Simulation summary

- Cd2ZnS3 (space group P63mc), (10-10) surface, 10.4 Å film: HSE12 E_vac − E_CBM 3.76 eV
- perovskite CrInO3(100) slab, 8.0 Å thin film: HISS (remark: not the ground state) E_vac − E_CBM 4.05 eV
- PtTeSe4 (space group C2/m), sheet, 2 layers: EV93 E_vac − E_CBM 4.43 eV
- K2VBr6 (space group C2/m), (001) surface, 11.8 Å film: r²SCAN E_vac − E_CBM 5.57 eV
- gadolinium telluride (Gd2Te3) (space group No. 62), (100) facet, 17.9 Å thin film: HISS E_vac − E_CBM 4.87 eV
- strontium silver telluride (SrAg2Te2) (space group No. 15), (110) facet, 9.7 Å thin film: r²SCAN E_vac − E_CBM 3.31 eV
- CaWO4 (space group P2/c), (010) surface, 17.3 Å film: HSE12+SOC E_vac − E_CBM 2.69 eV
- In3Ga2AsSb4 (space group Imm2), (100) surface, 4.4 Å film: r²SCAN E_vac − E_CBM 3.93 eV
- CoSI (space group No. 12), 2D slab, layer count 1: r²SCAN+rVV10 E_vac − E_CBM 4.50 eV
- sodium lithium tungsten oxide (Na3LiWO5) (space group No. 2), (110) facet, 8.7 Å thin film: r²SCAN E_vac − E_CBM 1.34 eV
- AlB2N3 (space group P63/mcm), sheet, 5 layers: r²SCAN+rVV10 E_vac − E_CBM 1.85 eV
- scandium niobium cobalt antimonide (ScNbCo2Sb2) (space group No. 31), (110) facet, 11.3 Å thin film: GGA-PBEsol E_vac − E_CBM 3.84 eV